Simulation summary

body-centered cubic Ta (110)/rhombohedral La$_2$GeI$_2$ (0001)
functional: r²SCAN+rVV10
minimum distance across the interface d$_{min}$: 2.98 Å
interfacial dipole energy: 0.582 eV

PbFCl-type LaSF (001)/anosovite-type Ta$_3$N$_5$ (001) interface
functional: r²SCAN+rVV10 with HSE06 band edges
valence band discontinuity ΔE$_v$ (positive if higher in LaSF): -1.37 eV
conduction band discontinuity ΔE$_c$ (positive if higher in LaSF): -1.25 eV

I4/mmm Sr4P2O(001) on Fd-3m Si(100)
functional: r²SCAN+rVV10
work of interfacial separation: 1.42 J/m2
minimum distance across the interface d$_{min}$: 2.28 Å
interfacial dipole energy: -1.74 eV

3C-Ag (111)/rhombohedral Bi$_2$Te$_3$ (0001)
functional: r²SCAN+rVV10
minimum distance across the interface d$_{min}$: 2.76 Å
interfacial dipole energy: 0.221 eV

CaZnOS in P63mc
functional: hybrid DFT (HSE06)
minimum vertical separation between the two lowest conduction bands near the CBM (HSE06, up to 5 eV): 0.64 eV

cubic YB$_6$ (111) contact on monoclinic CaGa$_4$O$_7$ (110)
functional: r²SCAN+rVV10 with HSE06 band edges
remark: this method failed a lab check: a barrier's change between two metals on one substrate
n-type Schottky barrier: 0.489 eV
p-type Schottky barrier: 4.00 eV

cubic Rb$_2$Te (111)/hexagonal WSe$_2$ (0001) interface, coincidence cell 2
functional: r²SCAN+rVV10 with HSE06 band edges
valence band discontinuity ΔE$_v$ (positive if higher in Rb$_2$Te): 0.780 eV
conduction band discontinuity ΔE$_c$ (positive if higher in Rb$_2$Te): 1.89 eV

Fm-3m Pt(110) on P4/mcc TaTe4(110)
functional: r²SCAN+rVV10
work of interfacial separation: 1.99 J/m2
minimum distance across the interface d$_{min}$: 2.50 Å
contact potential: 1.59 eV

R-3m Bi2Te3(0001) on P63/mmc BN(0001)
functional: r²SCAN+rVV10 with HSE06 band edges
valence band discontinuity ΔE$_v$ (positive if higher in Bi$_2$Te$_3$): 1.48 eV
conduction band discontinuity ΔE$_c$ (positive if higher in Bi$_2$Te$_3$): -3.77 eV

fcc Cu (110) contact on monoclinic MgV$_2$O$_6$ (10$\bar{1}$), coincidence cell 4
functional: r²SCAN+rVV10 with HSE06 band edges
remark: this method failed a lab check: a barrier's change between two metals on one substrate
n-type Schottky barrier: 0.503 eV
p-type Schottky barrier: 3.48 eV

P6/mmm AlB2(10-12) on Fdd2 Sr3P4(010)
functional: r²SCAN+rVV10 with HSE06 band edges
remark: this method failed a lab check: a barrier's change between two metals on one substrate
n-type Schottky barrier: 0.894 eV
p-type Schottky barrier: 0.607 eV

In$_2$AsP (001)–W interface
functional: DFT (r2SCAN)
specific interface energy γ$_i$: 1.43 J/m2

rhombohedral RbSmO$_2$ (10$\bar{1}$1)/cubic MgTe$_2$ (110)
functional: r²SCAN+rVV10
work of interfacial separation: 0.620 J/m2
minimum distance across the interface d$_{min}$: 1.90 Å
interfacial dipole energy: -2.46 eV

Zr$_4$MnCu in P4/mmm
functional: DFT (r2SCAN)
volume per atom: 20 Å³/atom

I4/m Ba2CaWO6(110) on C2/m Ga2O3(100)
functional: r²SCAN+rVV10
work of interfacial separation: 1.51 J/m2
minimum distance across the interface d$_{min}$: 2.03 Å
interfacial dipole energy: -1.69 eV

Pnma PtGe(101) on P63/mmc MnTe(0001)
functional: r²SCAN+rVV10
minimum distance across the interface d$_{min}$: 2.57 Å
interfacial dipole energy: -0.0249 eV